First-principles data

| crystal | space group | system | method | result | experiment |
|---|---|---|---|---|---|
| Ba2Nb5O9 | #123 | Hf_Nb defect (4-fold site), Hf doping level: 10% | DFT (r2SCAN) | lattice parameter a 4.190 Å; c-axis lattice parameter 12.27 Å; doped-site bond distance d_avg, averaged over the 4 nearest neighbours 2.136 Å; lattice volume change on a per-atom basis 0.688 % | - |
| Al2NP | #8 | Ge_P defect (site 1 of 2), 1/8 substitution | DFT (r2SCAN) | lattice parameter a 11.49 Å; b-axis length 3.403 Å; c-axis lattice parameter 6.140 Å; doped-site bond distance d_avg, averaged over the 4 nearest neighbours 2.398 Å; lattice volume change on a per-atom basis 0.375 % | - |
| Sc3AlN4 | P2/m | - | DFT (r2SCAN) | lattice parameter a 5.417 Å; b-axis length 3.117 Å; c-axis lattice parameter 10.33 Å | - |
| In5Ga2AsSb6 | #8 | Sn_Sb defect (site 4 of 6), Sn doping level: 4.17% | DFT (r2SCAN) | lattice parameter a 19.67 Å; b-axis length 4.497 Å; c-axis lattice parameter 11.03 Å; doped-site bond distance d_avg, averaged over the 4 nearest neighbours 2.737 Å; lattice volume change on a per-atom basis -0.081 % | - |
| Zr2Pt3Si4 | #64 | - | DFT (r2SCAN) | lattice parameter a 5.464 Å; b-axis length 14.33 Å; c-axis lattice parameter 7.184 Å; mass density 10.39 g/cm^3; average nearest-neighbor distance 2.528 Å; separation of the closest pair of atoms 2.403 Å | - |
| NiAs-type AlP | P63/mmc | Se substituting for Al, 1 in 18 | DFT (r2SCAN) | lattice parameter a 3.587 Å; c-axis lattice parameter 5.789 Å; doped-site bond distance d_avg, averaged over the 6 nearest neighbours 2.545 Å; lattice volume change on a per-atom basis 1.235 % | - |
| rock-salt calcium monotelluride | #225 | - | hybrid DFT (HSE06) | lattice parameter a 6.381 Å; mass density 4.287 g/cm^3; average nearest-neighbor distance 3.191 Å; mean Te–neighbor distance (6 nearest neighbors) 3.191 Å | a = 6.35 Å (NaCl type, 298 K), density 4.33 g/cm³ (B1) |
| Na2ZnSi2O6 | #43 | Se_O defect (site 2 of 3), 1/24 substitution | DFT (r2SCAN) | lattice parameter a 7.204 Å; b-axis length 21.69 Å; c-axis lattice parameter 7.514 Å; mean separation between the doped site and its nearest neighbour (NN) 2.187 Å; lattice volume change on a per-atom basis 4.388 % | - |